{"compound": "CaMg5Au6", "space_group": "P2/m", "method": "r²SCAN", "optical dielectric constant (real part, 633 nm)": -25, "ε2 at 633 nm": 11}
{"compound": "rhombohedral Rb4Dy3NpS8", "space_group": "R-3m", "method": "r²SCAN+rVV10", "formation energy per atom [eV/atom]": -2.12}
{"compound": "monoclinic Ta2V2Mo3", "space_group": "C2/m", "method": "r²SCAN", "imaginary part of the dielectric constant due to interband transitions at 3 eV": 21, "imaginary part of the dielectric constant due to interband transitions at 5 eV": 16}
{"compound": "Sr2PtAl", "space_group": "Amm2", "method": "r²SCAN", "shortest Pt–Al distance [Å]": 2.46, "shortest Sr–Al distance [Å]": 3.25, "shortest Sr–Pt distance [Å]": 3.31}